Calculated properties

| Formula | Symmetry | Theory | Mean energy of a set of vacancies [eV] |
|---|---|---|---|
| YNi6Ge4 | P-6m2 | r2SCAN | 1.14 |